Simulation summary

compound & case & method & remark & result \\
\hline
model 2 of the a-SiO$_{2}$/a-InGaZnO$_{4}$ interface with a nearby oxygen vacancy & 0.5 Å into the amorphous InGaZnO4 from interface 1, at a site bonded to 1 In + 1 Si + 1 Zn & r2SCAN & one site in one model; one charge is only metastable; the glass itself may hold the carrier; includes a wider rearrangement of the stack; not converged with the cell's size; the same calculation in HSE06 missed its lab check & +1/0 CTL referenced to the VBM of amorphous InGaZnO$_{4}$ 1.67 eV \\
N_O-H complex near the a-Al$_{2}$O$_{3}$/a-InGaZnO$_{4}$ interface & 2.5 Å into the amorphous InGaZnO4 from interface 1 & HSE06 & one site in one model; a metastable level; the glass itself may hold the carrier; the passivant doesn't stay bonded at the defect; includes a wider rearrangement of the stack; its depth differs with its charge; this method missed its lab check & +4/+3 CTL referenced to the VBM of amorphous InGaZnO$_{4}$ 2.16 eV \\
V_O with 2 added H near the a-HfO$_{2}$/a-InGaZnO$_{4}$ interface & 2.4 Å into the amorphous InGaZnO4 from interface 1 & TASK & one site in one model; one charge is only metastable; the glass itself may hold the carrier; includes a wider rearrangement of the stack; the same calculation in HSE06 missed its lab check & +2/+1 CTL referenced to the VBM of amorphous InGaZnO$_{4}$ 2.48 eV \\